Calculated properties

According to DFT (r2SCAN), ZrTi3Fe2 (P4/mmm) has an unscreened intraband plasma energy of 3.89 eV, a smallest principal value of unscreened ħω_p of 2.68 eV, a lowest-energy plasmon of 9.77 eV, a −ε1/ε2 at 633 nm of 0.04, an absorptance averaged over the solar spectrum in the opaque limit of 40 % and a T_lum (film thickness 10 nm) of 20 %.

At the DFT (r2SCAN) level, Bi3In5S12 (C2/m) shows a VB1–VB2 splitting of 0.03 eV.